Computed values

* heavily La-doped In2O3 (Ia-3) with 3.12% substitution on the In sublattice (9.5×10²⁰ cm⁻³), periodic array of neutral dopants, site beside 6 O, at the undoped r2SCAN lattice, site symmetry 2: DFT-r2SCAN (remark: not checked against measurements; another form is close in energy, and other methods may prefer it) average distance from La to its nearest neighbors 2.363 Å, shortest La nearest-neighbor distance 2.292 Å, longest La nearest-neighbor bond length 2.427 Å, shift of La away from its nominal lattice site 0.04 Å, mean nearest-neighbour distance at the substitution site in the pristine host 2.189 Å, mean stress-free linear lattice strain 0.386 %